Simulation summary

compound & symmetry & case & functional & remark & result \\
\hline
Hf2NbO2N3 & Cmcm & (110) surface & r2SCAN & - & ionization potential 5.79 eV \\
Ba2CaH6 & Cmce & - & r2SCAN & - & theoretical VBM–CBM gap 2.76 eV \\
Cs2Mg2Se2S & I4/mmm & - & HSE06 & - & cell volume per atom 30.2 A^3/atom \\
CuGeO3 & P-1 & - & r2SCAN+U+rVV10 & - & formation energy per atom -1.36 eV/atom \\
LaCoSi2 & Cmcm & - & r2SCAN & - & theoretical VBM–CBM gap 0.00 eV \\
WTeSe & P63mc & (10-15) slab & r2SCAN+rVV10 & may be polar & surface energy per unit area 0.76 J/m^2 \\
Cu3GaAl10O18 & P1 & - & r2SCAN & - & ρ 4.36 g cm⁻³; formation energy ΔE_cp relative to the most competing phases 51 meV/atom; cohesive energy of the solid 5.95 eV/atom \\
Hf32O15N32 & P1 & - & HSE06 & - & theoretical E_g (with SOC) 1.73 eV \\
LaGa6 & C2/m & (201) slab & r2SCAN & - & surface energy per unit area 0.63 J/m^2 \\
Mg2Ta2Mo3Si2N10 & P3m1 & - & r2SCAN & - & theoretical VBM–CBM gap 0.00 eV \\
Al4SiC4 & I-42m & (110) slab & r2SCAN & may be polar & surface energy per unit area 2.12 J/m^2 \\
Co3Cu4 & I4/mmm & - & r2SCAN & - & modulus of rigidity 73 GPa; Young's modulus 194 GPa \\
Mn3PtO4(OH)8 & P-1 & - & r2SCAN+rVV10 & - & site magnetic moment (max.) 2.48 μ_B; magnetization 0.00 T; ferromagnetic stabilization energy relative to the lowest competing magnetic order -3 meV per magnetic atom \\
Lu3ScAl8 & R3m & - & r2SCAN & - & ρ 5.79 g cm⁻³; formation energy ΔE_cp relative to the most competing phases 1 meV/atom; cohesive energy of the solid 4.35 eV/atom; Fermi-level density of states 0.56 per eV per atom \\
KTi4GeO2Te2 & P4mm & - & r2SCAN & - & formation energy per atom -1.50 eV/atom \\
CuO2 & Pbca & - & r2SCAN+U+rVV10 & - & formation energy per atom -0.42 eV/atom \\